Calculated properties

formula, symmetry, theory, remark, result, measured
cadmium hafnate, No. 161, DFT (PBEsol), -, mean electronic dielectric constant ε_∞ 4.999; static refractive index n(0) averaged over directions 2.236; signed birefringence (n_ε − n_ω) -0.061, -
Cu2 Ga1 O4 Sc1, No. 164, DFT (PBEsol), -, mean electronic dielectric constant ε_∞ 6.064; static refractive index n(0) averaged over directions 2.463, -
Ag1 Li1 O6 Ta2, No. 155, DFT (PBEsol), -, mean electronic dielectric constant ε_∞ 6.266; static refractive index n(0) averaged over directions 2.503, -
Al3PAsSb, P3m1, DFT (PBEsol), doubtful, mean electronic dielectric constant ε_∞ 10.16; static refractive index n(0) averaged over directions 3.187, -
K2AgAs, Cmcm, DFT (PBE), doubtful, mean electronic dielectric constant ε_∞ 6.958; static refractive index n(0) averaged over directions 2.638, -
zinc-blende ZnS, -, DFT (PBE), -, mean electronic dielectric constant ε_∞ 5.924; static refractive index n(0) averaged over directions 2.434; signed birefringence (n_ε − n_ω) 0.000, "electronic permittivity = 5.14 (zincblende), refractive index = 2.368 (β, cubic, single crystal, at 589 nm); ZnS (wurtzite, P63mc): size of the birefringence = 0.02"
Mg1 Pb1 Se2, No. 166, DFT (PBE), doubtful, mean electronic dielectric constant ε_∞ 10.78; static refractive index n(0) averaged over directions 3.284, -
Al3 As3 Ga2 In1 P3, No. 8, DFT (PBEsol), doubtful, mean electronic dielectric constant ε_∞ 10.40; static refractive index n(0) averaged over directions 3.225, -